Computed values

Crystal; Space group; System; Functional; Reflectance at 589 nm [%]; Refractive index at 589 nm; Extinction coefficient at 589 nm; Refractive index at 193 nm; Extinction coefficient at 193 nm
Pt2Si3; P6_3/mmc; +1% axial strain in the [11-20] direction; LAK; 43.82; 2.625; 2.356; 1.991; 1.819
AuSbAs; P213; -; N12; 64.98; 3.334; 4.393; 1.083; 2.028